We ran HSE06 on ordered Mg0.6Hg0.4Te (R3m) and found that its minimum optical phonon frequency ω_min at the Γ point (imaginary modes negative) is 17.88 cm-1.
We ran HSE06 on titanium tungsten indium carbide (TiWInC) (P6_3mc) and found that its theoretical electronic band gap is 0.00 eV.